First-principles data

r2SCAN+rVV10 run on GeInSe (R-3m, no. 166) finished: incompressibility = 35 GPa
r2SCAN+rVV10 with HSE06 band edges run on Fm-3m Mg2Sn(110) on Fm-3m K2PdCl6(110) finished: VBO (Mg2Sn − K2PdCl6) = 2.03 eV, CBO (Mg2Sn − K2PdCl6) = -0.0624 eV
r2SCAN+rVV10 run on YIr2(100)/Sb(0001) interface finished: ideal work of separation = 2.26 J/m², d_min (film–substrate) = 2.57 angstrom, contact potential difference Φ(YIr2) − Φ(Sb) = -0.503 eV
r2SCAN+rVV10 run on Al(100)/ZrAl3(001) interface finished: ideal work of separation = 3.21 J/m², d_min (film–substrate) = 2.91 angstrom, contact potential difference Φ(Al) − Φ(ZrAl3) = 0.0585 eV